First-principles data

When a lone Ag adatom on Ag(111) strained biaxially by +1.5% is calculated with r2SCAN+rVV10, the nearest Ag neighbor distance at the minimum-energy binding site is 2.71 angstrom, the vertical distance above the outermost atom of the clean surface, at the minimum-energy site is 2.07 angstrom, the Bader charge in the most favourable adsorption site is 0.00 e, the size of the adatom's Hirshfeld spin moment at its lowest-energy binding site is 0.00 Bohr magnetons and the hcp versus fcc hollow energy difference, hcp minus fcc is 0.007 eV.